Within r²SCAN, CaCuScTeS₂ (Cmcm) is found to have a field gradient Vzz (Ca) of -1.41 ×10²¹ V/m², a field gradient's asymmetry (Ca) of 0.48, a quadrupole coupling size (Ca) of 1.39 MHz, a highest NQR line (Ca) of 0.290 MHz, a field gradient Vzz (Cu) of 2.97 ×10²¹ V/m² and a field gradient's asymmetry (Cu) of 0.34.
FrZn₂Br₅ (P2₁/m) was studied in r²SCAN+rVV10, where its field gradient Vzz (Fr) equals 9.90 ×10²¹ V/m² and its field gradient's asymmetry (Fr) equals 0.71.
Within r²SCAN, YSc2RhPd2Sn3 (Amm2) is found to have a field gradient Vzz (Rh) of 10.3 ×10²¹ V/m², a field gradient's asymmetry (Rh) of 0.10, a field gradient Vzz (Pd) of 12.7 ×10²¹ V/m², a field gradient's asymmetry (Pd) of 0.09, a quadrupole coupling size (Pd) of 203 MHz and a highest NQR line (Pd) of 60.8 MHz.
Within r²SCAN, Rb₂LaNb₂O₇Cl (P4/mmm) is found to have a field gradient Vzz (Rb) of 0.87 ×10²¹ V/m², a field gradient's asymmetry (Rb) of 0.00, a quadrupole coupling size (Rb) of 2.79 MHz, a highest NQR line (Rb) of 1.40 MHz, a field gradient Vzz (La) of 4.09 ×10²¹ V/m² and a field gradient's asymmetry (La) of 0.00.
Within r²SCAN, vimsite (CaB₂O₂(OH)₄) is found to have a field gradient Vzz (Ca) of 2.43 ×10²¹ V/m², a field gradient's asymmetry (Ca) of 0.75, a quadrupole coupling size (Ca) of 2.39 MHz, a highest NQR line (Ca) of 0.482 MHz, a field gradient Vzz (B) of 0.36 ×10²¹ V/m² and a field gradient's asymmetry (B) of 0.65.
Within r²SCAN, Ag₂Zn₃Al₃ (C2/m) is found to have a field gradient Vzz (Ag) of -4.13 ×10²¹ V/m² and a field gradient's asymmetry (Ag) of 0.38.
La₂CoCuC (P4/mmm) was studied in r²SCAN, where its field gradient Vzz (La) equals -31.8 ×10²¹ V/m², its field gradient's asymmetry (La) equals 0.14, its quadrupole coupling size (La) equals 158 MHz, its highest NQR line (La) equals 33.9 MHz, its field gradient Vzz (Co) equals -8.84 ×10²¹ V/m² and its field gradient's asymmetry (Co) equals 0.00.
Within r²SCAN+rVV10, Cs2KCa2Br7 (I4/mmm) is found to have a field gradient Vzz (Cs) of -2.68 ×10²¹ V/m², a field gradient's asymmetry (Cs) of 0.00, a quadrupole coupling size (Cs) of 0.222 MHz, a highest NQR line (Cs) of 0.048 MHz, a field gradient Vzz (K) of 0.167 ×10²¹ V/m² and a field gradient's asymmetry (K) of 0.00.
Within r²SCAN, TaMn₄Al (F4̄3m) is found to have a field gradient Vzz (Ta) of -3.69 ×10²¹ V/m², a field gradient's asymmetry (Ta) of 0.00, a quadrupole coupling size (Ta) of 283 MHz, a highest NQR line (Ta) of 60.6 MHz, a field gradient Vzz (Mn) of -3.00 ×10²¹ V/m² and a field gradient's asymmetry (Mn) of 0.84.
Sr₃PdAl₃Si₂ (P6̄2m) was studied in r²SCAN, where its field gradient Vzz (Si) equals -6.69 ×10²¹ V/m² and its field gradient's asymmetry (Si) equals 0.00.
Within r²SCAN, LuBiO3 (C2/c) is found to have a field gradient Vzz (Bi) of -51.1 ×10²¹ V/m², a field gradient's asymmetry (Bi) of 0.45, a quadrupole coupling size (Bi) of 521 MHz and a highest NQR line (Bi) of 85.5 MHz.
Within r²SCAN+rVV10, Rb5PtAs2 (P63/mmc) is found to have a field gradient Vzz (As) of -6.37 ×10²¹ V/m², a field gradient's asymmetry (As) of 0.00, a quadrupole coupling size (As) of 47.9 MHz and a highest NQR line (As) of 24.0 MHz.
YMg₃Pt (P2₁/m) was studied in r²SCAN, where its field gradient Vzz (Y) equals 6.91 ×10²¹ V/m² and its field gradient's asymmetry (Y) equals 0.30.
Within r²SCAN+rVV10, CaSnS₃ (P2₁/c) is found to have a field gradient Vzz (Ca) of -1.96 ×10²¹ V/m², a field gradient's asymmetry (Ca) of 0.89, a quadrupole coupling size (Ca) of 1.94 MHz, a highest NQR line (Ca) of 0.380 MHz, a field gradient Vzz (Sn) of -8.55 ×10²¹ V/m² and a field gradient's asymmetry (Sn) of 0.88.
Within r²SCAN, Sc₂WSi₂ (P4/mbm) is found to have a field gradient Vzz (Si) of -2.18 ×10²¹ V/m² and a field gradient's asymmetry (Si) of 0.53.
Within r²SCAN, La2Zn2In3 (Cmcm) is found to have a field gradient Vzz (Zn) of -2.80 ×10²¹ V/m², a field gradient's asymmetry (Zn) of 0.51, a quadrupole coupling size (Zn) of 8.27 MHz and a highest NQR line (Zn) of 2.37 MHz.
Ni₅Zn₂Sn (I4/mmm) was studied in r²SCAN, where its field gradient Vzz (Zn) equals -0.71 ×10²¹ V/m², its field gradient's asymmetry (Zn) equals 0.00, its quadrupole coupling size (Zn) equals 2.11 MHz, its highest NQR line (Zn) equals 0.632 MHz, its field gradient Vzz (Sn) equals -0.34 ×10²¹ V/m² and its field gradient's asymmetry (Sn) equals 0.00.
Within r²SCAN, V₂MoCo (P4/mmm) is found to have a field gradient Vzz (V) of 1.20 ×10²¹ V/m², a field gradient's asymmetry (V) of 0.04, a quadrupole coupling size (V) of 1.51 MHz, a highest NQR line (V) of 0.324 MHz, a field gradient Vzz (Mo) of -5.80 ×10²¹ V/m² and a field gradient's asymmetry (Mo) of 0.00.
Within r²SCAN, Ca2LaSnO (P4/mmm) is found to have a field gradient Vzz (Ca) of -2.68 ×10²¹ V/m², a field gradient's asymmetry (Ca) of 0.44, a quadrupole coupling size (Ca) of 2.65 MHz, a highest NQR line (Ca) of 0.556 MHz, a field gradient Vzz (La) of -9.29 ×10²¹ V/m² and a field gradient's asymmetry (La) of 0.00.
Cs2CdPdCl6 (I4/mmm) was studied in r²SCAN+rVV10, where its field gradient Vzz (Cs) equals 1.03 ×10²¹ V/m², its field gradient's asymmetry (Cs) equals 0.00, its quadrupole coupling size (Cs) equals 0.086 MHz, its highest NQR line (Cs) equals 0.018 MHz, its field gradient Vzz (Cd) equals -18.8 ×10²¹ V/m² and its field gradient's asymmetry (Cd) equals 0.00.
Within r²SCAN, Sc8Ta (I4/mmm) is found to have a field gradient Vzz (Ta) of 2.39 ×10²¹ V/m², a field gradient's asymmetry (Ta) of 0.00, a quadrupole coupling size (Ta) of 184 MHz and a highest NQR line (Ta) of 39.3 MHz.
Sr₂MgPt₂Al (Ibam) was studied in r²SCAN, where its field gradient Vzz (Sr) equals 1.84 ×10²¹ V/m², its field gradient's asymmetry (Sr) equals 0.07, its quadrupole coupling size (Sr) equals 13.6 MHz, its highest NQR line (Sr) equals 2.26 MHz, its field gradient Vzz (Mg) equals -0.40 ×10²¹ V/m² and its field gradient's asymmetry (Mg) equals 0.84.
Within r²SCAN, Ti₃NbN₄ (Pm3̄m) is found to have a field gradient Vzz (Ti) of -0.32 ×10²¹ V/m², a field gradient's asymmetry (Ti) of 0.00, a quadrupole coupling size (Ti) of 1.93 MHz, a highest NQR line (Ti) of 0.414 MHz and a field gradient Vzz (Nb) of 0.00 ×10²¹ V/m².
Within r²SCAN, CsRbAuF₆ (Cm) is found to have a field gradient Vzz (Cs) of -1.71 ×10²¹ V/m², a field gradient's asymmetry (Cs) of 0.19, a quadrupole coupling size (Cs) of 0.142 MHz, a highest NQR line (Cs) of 0.030 MHz, a field gradient Vzz (Rb) of 0.85 ×10²¹ V/m² and a field gradient's asymmetry (Rb) of 0.01.
FeNi₁₅Ge₄ (P4/mmm) was studied in r²SCAN, where its field gradient Vzz (Fe) equals 1.24 ×10²¹ V/m² and its field gradient's asymmetry (Fe) equals 0.00.
La2Ag6Al3 (P-62m) was studied in r²SCAN, where its field gradient Vzz (La) equals -1.57 ×10²¹ V/m², its field gradient's asymmetry (La) equals 0.00, its quadrupole coupling size (La) equals 7.84 MHz, its highest NQR line (La) equals 1.68 MHz, its field gradient Vzz (Al) equals -0.56 ×10²¹ V/m² and its field gradient's asymmetry (Al) equals 0.18.
Within r²SCAN+U, AgCuVO₄ (I4̄) is found to have a field gradient Vzz (Ag) of 12.3 ×10²¹ V/m², a field gradient's asymmetry (Ag) of 0.00, a field gradient Vzz (Cu) of -14.5 ×10²¹ V/m², a field gradient's asymmetry (Cu) of 0.00, a quadrupole coupling size (Cu) of 77.3 MHz and a highest NQR line (Cu) of 38.6 MHz.
Zr₂Ti₃Ni₂ (C2/m) was studied in r²SCAN, where its field gradient Vzz (Zr) equals -7.02 ×10²¹ V/m², its field gradient's asymmetry (Zr) equals 0.46, its quadrupole coupling size (Zr) equals 29.9 MHz, its highest NQR line (Zr) equals 8.62 MHz, its field gradient Vzz (Ni) equals 5.01 ×10²¹ V/m² and its field gradient's asymmetry (Ni) equals 0.06.
Within r²SCAN, PbZrV₂O₈ (P3̄m1) is found to have a field gradient Vzz (V) of -0.59 ×10²¹ V/m², a field gradient's asymmetry (V) of 0.00, a quadrupole coupling size (V) of 0.743 MHz and a highest NQR line (V) of 0.159 MHz.
Sr₄MgIn₂ (R3̄m) was studied in r²SCAN, where its field gradient Vzz (Mg) equals -0.04 ×10²¹ V/m², its field gradient's asymmetry (Mg) equals 0.00, its quadrupole coupling size (Mg) equals 0.198 MHz, its highest NQR line (Mg) equals 0.059 MHz, its field gradient Vzz (In) equals -1.45 ×10²¹ V/m² and its field gradient's asymmetry (In) equals 0.00.
RbNa₂SbS₄ (I4̄2m) was studied in r²SCAN+rVV10, where its field gradient Vzz (S) equals 19.4 ×10²¹ V/m², its field gradient's asymmetry (S) equals 0.03, its quadrupole coupling size (S) equals 32.5 MHz and its highest NQR line (S) equals 16.2 MHz.
Tb₂ReB₆ (Pbam) was studied in r²SCAN, where its field gradient Vzz (Re) equals 10.5 ×10²¹ V/m², its field gradient's asymmetry (Re) equals 0.33, its quadrupole coupling size (Re) equals 495 MHz and its highest NQR line (Re) equals 145 MHz.